{"formula": "HgSe", "case": "(110) thin film, t ≈ 9 Å, outermost Se atoms replaced with S", "xc": "DFT-PBEsol", "mean distance to the closest neighbouring atom [Å]": 2.525, "out-of-plane distance between the outermost atoms [Å]": 6.579, "nearest-neighbour distance from a substitution site to the rest of the slab [Å]": 2.491}
{"formula": "(11-20)-oriented Al₃CuNi surface", "sg": "P3m1, trigonal", "case": "4.1 Å thick", "xc": "DFT-PBEsol", "mean distance to the closest neighbouring atom [Å]": 2.420, "distance between the top and bottom atomic planes of the slab [Å]": 2.216, "shortest interatomic distance [Å]": 2.403}
{"formula": "Al4As3F3", "sg": "Cm", "case": "(010) surface, 7.9 Å film", "xc": "DFT-PBE", "mean distance to the closest neighbouring atom [Å]": 2.058, "distance between the top and bottom atomic planes of the slab [Å]": 7.006, "shortest interatomic distance [Å]": 1.717}
{"formula": "WMoNi4", "sg": "C2/m", "case": "(100) surface, 11.4 Å film", "xc": "DFT-PBEsol", "mean distance to the closest neighbouring atom [Å]": 2.511, "distance between the top and bottom atomic planes of the slab [Å]": 10.03, "shortest interatomic distance [Å]": 2.488}
{"formula": "(010)-oriented PtSi₂C₂Sn surface", "sg": "Imm2, orthorhombic", "case": "8.1 Å thick", "xc": "DFT-PBE", "mean distance to the closest neighbouring atom [Å]": 1.982, "distance between the top and bottom atomic planes of the slab [Å]": 6.966, "shortest interatomic distance [Å]": 1.769}
{"formula": "(11-20)-oriented Al₂NP surface", "sg": "P3m1, trigonal", "case": "3.5 Å thick", "xc": "DFT-PBE", "mean distance to the closest neighbouring atom [Å]": 1.918, "distance between the top and bottom atomic planes of the slab [Å]": 2.773, "shortest interatomic distance [Å]": 1.785}
{"formula": "(10-10)-oriented MoN surface", "sg": "P6₃/mmc, hexagonal", "case": "9.8 Å thick", "xc": "DFT-PBEsol", "mean distance to the closest neighbouring atom [Å]": 2.109, "distance between the top and bottom atomic planes of the slab [Å]": 8.727, "shortest interatomic distance [Å]": 2.076}
{"formula": "TiTaSi4", "sg": "F222", "case": "(110) surface, 8.2 Å film", "xc": "DFT (LDA)", "mean distance to the closest neighbouring atom [Å]": 2.491, "distance between the top and bottom atomic planes of the slab [Å]": 7.197, "shortest interatomic distance [Å]": 2.455}
{"formula": "HgPbTe₂", "sg": "R3m, rhombohedral", "case": "isolated sheet, 2 monolayers", "xc": "r2SCAN+D3(BJ)", "mean distance to the closest neighbouring atom [Å]": 2.890, "out-of-plane distance between the outermost atoms [Å]": 13.87, "mean spacing of neighbouring layers [Å]": 8.524}
{"formula": "(010)-oriented InSe surface", "sg": "Pnnm, orthorhombic", "case": "16.6 Å thick", "xc": "DFT-PBEsol", "mean distance to the closest neighbouring atom [Å]": 2.690, "distance between the top and bottom atomic planes of the slab [Å]": 13.85, "shortest interatomic distance [Å]": 2.651}
{"formula": "Si2CGe", "sg": "R3m", "case": "(11-20) surface, 5.1 Å film", "xc": "DFT-PBEsol", "mean distance to the closest neighbouring atom [Å]": 2.060, "distance between the top and bottom atomic planes of the slab [Å]": 4.659, "shortest interatomic distance [Å]": 1.792}
{"formula": "(11-20)-oriented ordered AlP₀.₅As₀.₅ surface", "sg": "P3m1, trigonal", "case": "11.9 Å thick", "xc": "DFT-PBE", "mean distance to the closest neighbouring atom [Å]": 2.385, "distance between the top and bottom atomic planes of the slab [Å]": 10.56, "shortest interatomic distance [Å]": 2.318}